Simulation summary

Rb2CuNiCl6 [P-3m1] / LDA / magnetic moment per atom: 0.10 Bohr magnetons per atom
Cu1 Fe1 Ga2 Ir2 Ti2 [P-4m2, #115] / vdW-DF-cx / magnetic moment per atom: 0.12 Bohr magnetons per atom
Ga1 Mn2 Zn5 [Pbam, #55] / r2SCAN / magnetic moment per atom: 0.76 Bohr magnetons per atom
Co1 Ir3 [I4/mmm, #139], on the lattice of CoPt3 / r2SCAN / magnetic moment per atom: 0.68 Bohr magnetons per atom
Fe13 Ga3 [Amm2, #38], at 2.5 GPa / PBEsol / magnetic moment per atom: 1.72 Bohr magnetons per atom
F6 Fe1 Nb1 [Fm-3m, #225], spins alternating (111) planes / PBEsol / magnetic moment per atom: 0.00 Bohr magnetons per atom
Mn1 Pt7 [I4/mmm, #139] / AM05 / magnetic moment per atom: 0.54 Bohr magnetons per atom
As2 Mg6 Mn1 [P-62m, #189], +1.5% uniaxial strain along [0001] / PBEsol / magnetic moment per atom: 0.40 Bohr magnetons per atom
manganese aluminum [P4/mmm, #123] / PBEsol+SOC / magnetic moment per atom: 1.13 Bohr magnetons per atom
Ac2 Fe1 Na1 O6 [Fm-3m, #225] / BEEF-vdW (remark: not the ground state) / magnetic moment per atom: 0.30 Bohr magnetons per atom
C8 Si5 V3 [P3m1, #156], on the lattice of Nb3Si5C8 / PBEsol (remark: doubtful: the cells may be in different spin or electronic states, so their differences needn't come from the stated change) / magnetic moment per atom: 0.05 Bohr magnetons per atom
Cl1 Fe3 O8 Pb4 [P4/mmm, #123], at 3 GPa / PBEsol / magnetic moment per atom: 0.69 Bohr magnetons per atom
Al2 Co1 Hf2 Ir2 Ni1 [P-4m2, #115] / PBEsol / magnetic moment per atom: 0.13 Bohr magnetons per atom
Ge2 Pt2 U1 [P4/nmm, #129] / LDA / magnetic moment per atom: 0.41 Bohr magnetons per atom
Ga4 Mn2 Sc1 [I4/mmm, #139] / HSE06 / magnetic moment per atom: 1.02 Bohr magnetons per atom
Cr1 Ni3 [R-3m, #166] / r2SCAN / magnetic moment per atom: 0.53 Bohr magnetons per atom